DFT results

We ran PBEsol at r²SCAN's lattice on a vacancy of O next to interstitial H in HfO2 (Pca21) (charge +1, at a 3-fold site of O, C1 symmetry) (remark: the H fills the vacancy) and found that its length of the shortest H–Hf bond at the defect center is 2.113 angstrom. When F on O's site next to interstitial H in HfZrO4 (Pc) (polar orthorhombic phase, Hf and Zr in alternate (001) planes, charge 0, at a 3-fold site of O, C1 symmetry) is calculated with RPBE at r²SCAN's lattice, the H-Hf bond distance at the defect in the 96-site cell with one k-point is 1.966 angstrom and the F-H bond distance at the defect in the 96-site cell with one k-point is 2.039 angstrom.